Calculated properties

Cl/Si(100)-(2×1) (1 Cl per dimer atom) vs a-SiO2 (OH density 4.1 nm⁻²), initial uptake of SiCl4 with no inhibitor, precursor pressure of 10 Pa | transition-state theory on HSE06-D3(BJ)//r2SCAN+rVV10 (no better than guessing on published processes) (remark: r2SCAN+rVV10 missed its lab check on sticking probabilities; first steps on ideal surfaces, not a film's selectivity; one patch of a glass that a learned potential made; the limits are for a further step that takes 1 s or no time; the reference surface relaxed to a lower form; the slab has a lower form; this approach missed its lab check on selectivity) | lower limit of log₁₀[r_uptake(Cl-terminated Si)/r_uptake(SiO2)] at 500 °C -20.3 | lower limit of log₁₀[r_uptake(Cl-terminated Si)/r_uptake(SiO2)] at 600 °C -19.4 | upper limit at 500 °C of log10(uptake rate on Cl-terminated Si / uptake rate on SiO2) -18.3 | upper limit at 600 °C of log10(uptake rate on Cl-terminated Si / uptake rate on SiO2) -16.1